Calculated properties

Task: estimate the r2SCAN with semicore states result for a Zn atom (bonded to 4 O at 1.90 to 2.08 Å) in amorphous Ga-Zn oxide (Ga:Zn = 1:5) (defect-free, quenched sample 4) (remark: such values missed their lab check; a learned potential made the glass).
Answer: quadrupole coupling C_Q of ⁶⁷Zn 24.1 MHz

Task: estimate the r2SCAN on HSE06 geometries result for Ca on the Al site paired with N on the O site (Ca<sub>Al</sub>–N<sub>O</sub>) in sapphire (alumina) (charge +1, spin 1/2, about C1 symmetry, nucleus: Al with 6 O at 1.80 to 2.03 Å, 3.47 Å from the atom with the most spin) (remark: this charge is never the stable one).
Answer: quadrupole coupling eQVzz/h of ²⁷Al -4.48 MHz and net spin on the atom (in its Voronoi cell) 0.002 electrons

Task: estimate the HSE06+D3(BJ) result for O at an interstitial site near the interface between the MoS<sub>2</sub> monolayer and its amorphous SiO<sub>2</sub> overlayer (0.1 Å into the monolayer MoS2 from interface 1, bonded to 1 S at charge 0, bonded to 1 S at charge -2) (remark: one site in one model; one charge is only metastable; includes a wider rearrangement of the stack; not converged with the cell's size; a charge may be bound only by the small cell; this method missed its lab check).
Answer: vertical level above valence band of monolayer MoS2 (charge -2 to -1) 2.15 eV, relaxation energy after the vertical transition (charge -2 to -1) 0.23 eV and mass-weighted displacement ΔQ between the charge states (-1/-2) 2.7 amu^½ Å

Q: What does r2SCAN on r2SCAN+rVV10 geometries give for an N atom (in C6H16HfN2; bonded to 2 C and Hf; accepting an H bond from O) of the adsorbed product of the step O-H* + O-Hf(NEtMe)3* → (O)2Hf(NEtMe)2* + HNEtMe (earlier: Hf(NEtMe)4 binds at O-H and loses NEtMe as HNEtMe) on hydroxyl-covered monoclinic ZrO<sub>2</sub>(-111) with a bridging OH density of 4.5 × 10¹⁴ cm⁻² (coverage 0.75 per nm²) (remark: the product may have lower forms)?
A: The Bader charge of N (ground state) is -1.30 e, the Bader charge of N (with the core hole, counting its charge) is -1.20 e and the adsorbate's gain of Bader electrons with the core hole (which overstates the charge transfer) is 0.23.

Q: What does PBEsol give for the band of the rock of CH3 bonded to Pt (the higher in wavenumber of 2 such; one mode per cell) at the reacting site after the step Pt(MeCp)Me3 → Pt(MeCp)Me2* + Me* on clean Mo(110) (1.1 nm² cell) (remark: such values missed their lab check in r2SCAN+rVV10; other bonds also changed, which the equation doesn't show; the product may have lower forms)?
A: The harmonic wavenumber is 771 cm-1.

Q: What does r2SCAN+rVV10 give for the reaction O-Co(iPr-amd)* + H2 → O-CoH* + HiPr-amd (co-reactant's ligand exchange; following O-H* + Co(iPr-amd)2 → O-Co(iPr-amd)* + HiPr-amd; the grafted Co is bonded to one O and one OH of the surface; iPr-amd = N,N'-diisopropylacetamidinato) on α-cristobalite SiO2(101) with 4.9 single silanols per nm² (1.63 nm² cell) (remark: the reference surface isn't in its lowest form; the reference surface relaxed to a lower form)?
A: The Bader charge of the reacting Co atom at the transition state is 1.25 e.

Q: What does r2SCAN on r2SCAN+rVV10 geometries give for a surface Cu atom (bonded to 9 Cu, and to 2 Co of the adsorbate; level with the adsorbate-free surface's top heavy atom) beside intact adsorbed Co2(CO)8 on clean Cu(111) (coverage 1.14 per nm²) (remark: at best metastable, as a reacted form is lower)?
A: The Bader charge of Cu (ground state) is -0.06 e and the Bader charge of Cu (with the core hole, counting its charge) is 0.46 e.

Task: estimate the r2SCAN result for a substitutional Mg dopant paired with the H interstitial (Mg<sub>C</sub>–H<sub>i</sub>) in C (carbon) (Fd-3m) (charge 0, Cs symmetry, local vibrational mode: the 2nd highest of 2, a bend or wag of H across its bond to C) (remark: may depend on the cell's size and k-points).
Answer: harmonic wavenumber 1424 cm-1 and harmonic wavenumber (¹³C in place of ¹²C at a C 1.04 Å from the defect's H) 1409 cm-1

Q: What does harmonic transition-state theory on RPBE//rev-vdW-DF2 give for the elementary step SiH<sub>2</sub>Cl<sub>2</sub>* → SiH<sub>2</sub>Cl* + Cl* on the Cl-precovered (9.0 per nm²) Si-terminated CoSi<sub>2</sub>(111) surface (1.12 nm² cell) (remark: the barrier may be too high, as the path starts above the reactants' lowest state; may include a further rebuilding of the surface)?
A: The log10 of the reaction probability per collision from the gas (300 °C, if the layer doesn't block it) is -51.6.

Q: What does RPBE on PBEsol geometries give for Cl on an interstitial site at the 1/2⟨111⟩ dislocation of screw character in Ta (tantalum) (Im-3m) (Burgers vector 1/2⟨111⟩, line along ⟨111⟩, one defect per 8.5 Å of line) (remark: the same calculation in r2SCAN missed its lab check)?
A: The binding energy to the dislocation (positive if they attract) is 0.64 eV.

Task: estimate the LAK on r2SCAN geometries result for an In atom (neighbours O at 2.14, 2.14, 2.17, 2.20, 2.25 and 2.25 Å; nearest metal Zn at 2.89 Å; 5.0 Å from the defect) at an O vacancy holding one H (charge 0; as H on metal; the missing O was bonded to 1 In, 1 Ga and 1 Zn; nearest metals Zn at 1.7 Å, Ga at 1.8 Å, In at 2.3 Å, Zn at 3.4 Å and Zn at 3.5 Å) in non-crystalline In–Ga–Zn oxide with [In]:[Ga]:[Zn] = 5:1:6 (remark: a learned potential made the glass; it may ionize in a larger cell; this form is never the stable one in HSE06).
Answer: net s spin on the atom (in its PAW sphere) 0.003 electrons, net p spin on the atom (in its PAW sphere) 0.004 electrons and net d spin on the atom (in its PAW sphere) 0.002 electrons

Task: estimate the optB88-vdW on rev-vdW-DF2 geometries result for an ordered monolayer of the phosphonic acid C6H7O3P (R-PO(OH)2 → RPO3H* + H*, R = phenyl, H* on a surface anion) on unmodified AlN (10-10) surface (remark: not checked against measurements; a small difference, which magnifies errors; at one density or more, protons moved, so the layer isn't quite the equation's product).
Answer: reaction energy per added molecule (on going from 2.59 to 3.24 per nm², negative if favourable) -7.8 eV

Task: estimate the PW6B95-D3(BJ)//ωB97X-D3(BJ) result for gaseous CoOCl2.
Answer: energy of the sextet relative to the quartet 23.9 kJ/mol

Task: estimate the r2SCAN+rVV10 result for wurtzite-structure AlN containing 16.7 at.% magnesium and 16.7 at.% titanium relative to total cations ((0001) film at -3% biaxial strain, one quasi-random Al32Mg8Ti8N48 cell, uniform polarization reversal through the layered hexagonal structure) (remark: this method missed its lab check; real films switch at far lower fields).
Answer: intrinsic coercive field from the path's steepest slope (forward) 40.8 MV/cm and intrinsic coercive field from the path's steepest slope (backward) 39.4 MV/cm

Q: What does LAK on r2SCAN geometries give for an O atom (bonded to 1 Ga and 3 Zn; 3.43 Å from the defect) at interstitial H (charge -1; as H on metal; nearest metals Zn at 1.7 Å, Zn at 1.8 Å, Ga at 3.0 Å, Ga at 3.1 Å and Ga at 3.1 Å) in amorphous Ga-Zn mixed oxide with a molar Ga-to-Zn ratio of 1:1 (remark: such values missed their lab check; a learned potential made the glass; usually not the lowest form at this charge; the sign means little, as η is near 1)?
A: The quadrupole coupling C_Q of ¹⁷O is 3.92 MHz.

Task: estimate the HISS result for N on the O site paired with the H interstitial (N<sub>O</sub>–H<sub>i</sub>) in beta-gallium oxide (C2/m) (on the O site with 3 Ga neighbours at a mean 1.91 Å, net spin 1 μB at charge +3 and 0 μB at charge +2, in a metastable form at charge +2) (remark: the pair isn't bound at some charges; such values missed their lab check).
Answer: relaxation energy (charge +3, from the geometry of charge +2) 2.03 eV, Huang Rhys factor (charge +3, from the geometry of charge +2) 63, effective phonon energy (charge +3, along the +3/+2 configuration coordinate) 29 meV, relaxation energy (charge +2, from the geometry of charge +3) 1.57 eV, Huang Rhys factor (charge +2, from the geometry of charge +3) 54 and effective phonon energy (charge +2, along the +3/+2 configuration coordinate) 26 meV

Q: What does r2SCAN on HSE06 geometries give for W on the Si site (W<sub>Si</sub>) in 3C-silicon carbide (3C polytype, charge +1, spin 1/2, about D2d symmetry, nucleus: Si with 4 C at 1.88 to 1.89 Å, 6.18 Å from the atom with the most spin, mean of 8 alike)?
A: The net spin on the atom (in its Voronoi cell) is 0.001 electrons.

Q: What does transition-state theory with Eckart tunneling on PBE0-D3(BJ)//ωB97X-D3(BJ) give for the gas-phase silylation Ir(cod)Cp + SiH4 → Ir(SiH3)(cod) + CpH (cod: 1,5-cyclooctadiene) (remark: not checked against measurements; in ωB97M-V at 300 °C it's limited by the products' separation, so only an upper bound; a lower saddle may exist)?
A: The log10 of the rate constant in cm³ molecule⁻¹ s⁻¹ (100 °C, high-pressure limit) is -33.7, the log10 of the rate constant in cm³ molecule⁻¹ s⁻¹ (200 °C, high-pressure limit) is -27.9, the log10 of the rate constant in cm³ molecule⁻¹ s⁻¹ (300 °C, high-pressure limit) is -24.3 and the log10 of the rate constant in cm³ molecule⁻¹ s⁻¹ (400 °C, high-pressure limit) is -22.3.

Task: estimate the BEEF-vdW on rev-vdW-DF2 geometries result for an ordered monolayer of the phosphonic acid C18H39O3P (R-PO(OH)2 → RPO3H* + ½ H2, R = octadecyl) on clean Ir(111) (remark: this kind of calculation missed its lab check; at one density or more, a proton has passed between the heads, so the equation gives their average form).
Answer: packing density with the lowest energy per molecule (out of 3.93, 4.49 and 5.24) 3.93 molecules/nm²

Task: estimate the optB88-vdW//rev-vdW-DF2 result for the reaction H2* → 2 H* on Si-terminated Mo3Si(110) precovered with 17.7 H per nm² (1.35 nm² cell) (remark: the same calculation in rev-vdW-DF2 missed its lab check on clean surfaces' barriers; the layer rearranges into a higher form than its reference, and a lower one may exist; the search may have missed a lower arrangement of the layer).
Answer: energy of the transition state relative to the gas-phase reactant 0.52 eV and energy of the transition state less that on the clean surface, both relative to the gas 0.59 eV

Q: What does ωB97M-V/C-PCM//B3LYP-D4 give for aqueous H<sub>2</sub>O<sub>2</sub>–HF oxidation of the Ge–H bond of GeH<sub>2</sub>(GeH<sub>3</sub>)–H as a molecular model of germanium (3 further explicit waters, etchant at 1 mol/L, its parts already together, one-step oxidation) (remark: this method missed its lab check; B3LYP-D4 and ωB97M-V disagree, so the saddle may be misplaced; probably too high, as this functional overestimates saddles with a long O-O bond; ωB97M-V's barriers for Ge and SiGe are far above those from measured etch rates)?
A: The Gibbs energy barrier at 25 °C (largest rise from the reactants or any minimum reached first) is 167.0 kJ/mol and the log10 of the Eyring rate per bond in s⁻¹ (25 °C, 1 mol/L of preassociated etchant) is -16.5.

Q: What does rev-vdW-DF2 give for a Cr monomer on bare RuAl(110)?
A: The distance to the nearest Ru atom (at its lowest site) is 2.30 Å, the height above the clean surface's outermost atom (at its lowest site) is 1.75 Å, the Bader charge (at its lowest site) is 0.35 e and the magnitude of its Hirshfeld spin moment (at its lowest site) is 2.91 μB.

Q: What does PW6B95-D3(BJ)//ωB97X-D3(BJ) give for the entrance-channel complex of the gas-phase SnH<sub>2</sub>(CH<sub>3</sub>)<sub>2</sub> + AlH<sub>3</sub> → SnH<sub>3</sub>(CH<sub>3</sub>) + AlH<sub>2</sub>(CH<sub>3</sub>) exchange reaction (singlet) (remark: not checked against measurements)?
A: The enthalpy at 298 K relative to the separated reactants is -47.3 kJ/mol.

Q: What does HSE06 give for the Si_2Ge≡Ge• dangling bond with added Cl, near the SiO<sub>2</sub>/relaxed Si<sub>0.5</sub>Ge<sub>0.5</sub>(001) interface (0.5 Å into the Si0.5Ge0.5 from interface 2) (remark: one site in one model)?
A: The net spin moment (charge state 0) is 0.00 μB, the length of the Cl atom's shortest bond, to Ge (charge state 0) is 2.172 Å and the intrinsic atomic orbital (IAO) charge of the Cl atom (charge state 0) is -0.29 e.

Q: What does HISS give for Co on Ge's site in rutile GeO2 (P42/mnm) (net spin 0 μB at charge -1 and 1 μB at charge -2, in a metastable form at charge -2) (remark: a lower electronic state was found; a real capture probably passes through an excited state; such barriers missed their lab check, and real ones can be far lower)?
A: The classical capture barrier from the configuration-coordinate curves (electron capture at charge -1) is 0.01 eV, the Marcus capture barrier (electron capture at charge -1) is 0.01 eV, the classical capture barrier from the configuration-coordinate curves (hole capture at charge -2) is 1.77 eV and the Marcus capture barrier (hole capture at charge -2) is 1.60 eV.

Task: estimate the ωB97X-D3(BJ) result for the homogeneous gas-phase silylation step Ta(CH<sub>3</sub>O)<sub>5</sub> + SiH<sub>4</sub> → Ta(CH<sub>3</sub>O)<sub>4</sub>(SiH<sub>3</sub>) + CH<sub>3</sub>OH.
Answer: reaction entropy at 298 K and 1 bar 25.8 J/(mol K) and zero-point contribution to the reaction enthalpy 7.4 kJ/mol

Q: What does LDA give for HfO<sub>2</sub> (polar orthorhombic, Pca2_1) co-doped with La on 3.12% and Y on 3.12% of cation sites, with charge-compensating vacancies on 1.56% of the O sublattice (stress-free, one quasi-random Hf30LaYO63 cell, uniform polarization reversal with the polar and spacer layers swapping roles) (remark: not checked against measurements)?
A: The energy of the reversed state relative to the start, with the dopants left in place is 20.9 meV per formula unit and the spontaneous polarization (half the charge switched along c) is 51.2 μC/cm².

Task: estimate the PBEsol on r2SCAN geometries result for an extra Rh atom in amorphous LaAlO3 (charge +2, Fermi level at mid-gap, mean over cells' lowest sites) (remark: not checked against measurements; a learned potential made the glass).
Answer: solution energy (against bulk Rh) 2.66 eV and solution energy (against a free Rh atom) -4.01 eV

Task: estimate the HSE06 on r2SCAN geometries result for an O atom (neighbours Zn at 1.88 Å (which has 3 O), Ga at 1.94 Å (4 O), Zn at 2.04 Å (4 O), Zn at 2.22 Å (4 O); 2.75 Å from the defect) at an O vacancy (charge +2; the missing O was bonded to 4 Zn; nearest metals Zn at 2.1 Å, Zn at 2.6 Å, Zn at 2.8 Å, Zn at 2.9 Å and Ga at 3.5 Å) in non-crystalline In–Ga–Zn oxide with [In]:[Ga]:[Zn] = 1:3:6 (remark: such values missed their lab check; a learned potential made the glass).
Answer: quadrupole coupling C_Q of ¹⁷O 1.86 MHz and field-gradient asymmetry η 0.80

Q: What does G0W0@ωB97X-D3(BJ)//ωB97X-D3(BJ) give for gaseous Ti(NH2)(NMe2)2 (name: amidobis(dimethylamido)titanium) (remark: not checked against measurements)?
A: The binding energy of occupied level 13 (counted from the highest, with levels of like energy grouped) is 15.3 eV, the binding energy of occupied level 14 (counted from the highest, with levels of like energy grouped) is 15.7 eV, the binding energy of occupied level 15 (counted from the highest, with levels of like energy grouped) is 15.8 eV, the binding energy of occupied level 16 (counted from the highest, with levels of like energy grouped) is 19.7 eV, the binding energy of occupied level 17 (counted from the highest, with levels of like energy grouped) is 22.7 eV and the binding energy of occupied level 18 (counted from the highest, with levels of like energy grouped) is 25.3 eV.

Q: What does r2SCAN+rVV10 give for interstitial Mn inside the layer in free-standing monolayer 2H-MoSe2 (remark: the same atoms are lower as another defect; not checked against measurements)?
A: The binding energy of the free neutral atom to the sheet (positive if bound) is 0.42 eV.

Q: What does HISS give for V_O in a-In-Ga-O (In:Ga = 2:1) (180-atom sample no. 4) (remark: a learned potential made the glass; not checked against measurements; the highest saddle's energy is only estimated)?
A: The long-range migration barrier from the deepest site (charge +2) is 1.43 eV.